Simulation summary

Q: What does DD-r2SCAN give for the N-F pair (N_C–F_C) in 4H-SiC (lowest-energy configuration for each charge state) (remark: not checked against measurements)?
A: The minimum principal component of the elastic dipole tensor for q = 0 (positive = expansive) is -9.5 eV, the median of the three elastic dipole tensor eigenvalues for the defect with charge 0 (positive when the crystal tends to expand) is 5.9 eV and the elastic dipole tensor, max. principal value (q = 0, > 0 for expansion) is 26.9 eV.

Task: estimate the HSE06 result for a substitutional Mo impurity at the Zn site (Mo_Zn) in ZnO (lowest-energy configuration for each charge state) (remark: not checked against measurements).
Answer: lowest principal value of the elastic dipole tensor for q = +2, EF = E_VBM (positive = expansive) 6.8 eV, intermediate principal value of the force dipole tensor (elastic dipole, positive for dilation of the crystal) in the +2 charge state, EF at the valence band top 12.7 eV and largest elastic dipole eigenvalue at charge +2, Fermi energy at the valence-band maximum (positive if the lattice expands) 12.7 eV

Task: estimate the DD-r2SCAN result for a substitutional Ag impurity at the Hf site (Ag_Hf) in monoclinic HfO₂ (P2₁/c, no. 14) (lowest-energy configuration for each charge state) (remark: the supercell may bias an open shell's anisotropy; not checked against measurements).
Answer: lowest principal value of the elastic dipole tensor for q = -2, EF = E_VBM (positive = expansive) 4.7 eV, intermediate principal value of the force dipole tensor (elastic dipole, positive for dilation of the crystal) in the -2 charge state, EF at the valence band top 10.3 eV and largest elastic dipole eigenvalue at charge -2, Fermi energy at the valence-band maximum (positive if the lattice expands) 16.7 eV

Task: estimate the r2SCAN result for a vacancy of Si in HfSiO4 (I41/amd) (in its lowest form at each charge) (remark: a doubtful state; not checked against measurements).
Answer: lowest principal value of the elastic dipole tensor for q = -4, EF = E_VBM (positive = expansive) 6.0 eV, intermediate principal value of the force dipole tensor (elastic dipole, positive for dilation of the crystal) in the -4 charge state, EF at the valence band top 7.0 eV and largest elastic dipole eigenvalue at charge -4, Fermi energy at the valence-band maximum (positive if the lattice expands) 21.0 eV

Q: What does HSE06 give for interstitial Al in wurtzite AlN (P63mc) (in its lowest form at each charge) (remark: not checked against measurements)?
A: The lowest principal value of the elastic dipole tensor for q = +1, EF = E_VBM (positive = expansive) is 7.4 eV, the intermediate principal value of the force dipole tensor (elastic dipole, positive for dilation of the crystal) in the +1 charge state, EF at the valence band top is 16.0 eV and the largest elastic dipole eigenvalue at charge +1, Fermi energy at the valence-band maximum (positive if the lattice expands) is 42.1 eV.

Task: estimate the HSE06 result for the vacancy-vacancy pair (V_O–V_O) in baddeleyite (ZrO₂) (lowest-energy configuration for each charge state) (remark: the supercell may bias an open shell's anisotropy; not checked against measurements).
Answer: lowest principal value of the elastic dipole tensor for q = +1, EF = E_VBM (positive = expansive) -4.5 eV, intermediate principal value of the force dipole tensor (elastic dipole, positive for dilation of the crystal) in the +1 charge state, EF at the valence band top -3.3 eV and largest elastic dipole eigenvalue at charge +1, Fermi energy at the valence-band maximum (positive if the lattice expands) 0.4 eV

Task: estimate the r2SCAN result for interstitial H next to interstitial O in HfZrO4 (Pc) (an ordered alloy, in its lowest form at each charge) (remark: not checked against measurements).
Answer: lowest principal value of the elastic dipole tensor for q = -1, EF = E_VBM (positive = expansive) 7.6 eV, intermediate principal value of the force dipole tensor (elastic dipole, positive for dilation of the crystal) in the -1 charge state, EF at the valence band top 12.6 eV and largest elastic dipole eigenvalue at charge -1, Fermi energy at the valence-band maximum (positive if the lattice expands) 18.9 eV

Q: What does HSE06 give for a substitutional Zn impurity at the Ga site (Zn_Ga) in GaN (lowest-energy configuration for each charge state) (remark: not checked against measurements)?
A: The lowest principal value of the elastic dipole tensor for q = -1, EF = E_VBM (positive = expansive) is 1.7 eV, the intermediate principal value of the force dipole tensor (elastic dipole, positive for dilation of the crystal) in the -1 charge state, EF at the valence band top is 1.7 eV and the largest elastic dipole eigenvalue at charge -1, Fermi energy at the valence-band maximum (positive if the lattice expands) is 4.0 eV.